Simulation summary

According to DFT (r2SCAN), AsMn<sub>4</sub>Te<sub>3</sub> [P-43m, no. 215] has a shear modulus of elasticity of 3 GPa and an elastic modulus of 10 GPa. At the hybrid DFT (HSE06) level, IrPt<sub>2</sub>Se<sub>5</sub>Te [Pm, no. 6] (temperature: 300) shows a κ<sub>L</sub> along the highest-κ<sub>L</sub> direction (BTE, HSE06, 300 K) of 46.11 W/mK, an average isotopically pure lattice thermal conductivity at 300 K (BTE, HSE06) of 23.70 W/mK, a HSE06-BTE ratio of four-phonon to total scattering for heat-conducting modes at T = 300 K of 5.3 %, a phonon mean-free-path at a normalised accumulated thermal conductivity of 0.5 at 300 K (Peierls–Boltzmann equation, HSE06) of 132.5 nm, a lattice contribution to the a-axis thermal conductivity at 300 K (HSE06 + BTE) of 18.09 W/mK and a b-axis lattice thermal conductivity at 300 K (HSE06, phonon BTE) of 46.11 W/mK.